A neutral Cs vacancy (VCs) in CsTeSeO6 (Imma) (simulation box of 36 atoms) was studied in DFT-PBEsol, where its density of states within about 0.4 eV of the Fermi energy equals 0.112 states/eV per atom. Within DFT-PBE, the (0001) surface of tin (P63/mmc) (slab thickness 3.8 Å, H-passivated) is found to have a calculated minimum vertical band gap of 0.472 eV. In the lab, bulk Sn (α, Fd-3m) shows a band gap of 0.0 eV (0 K).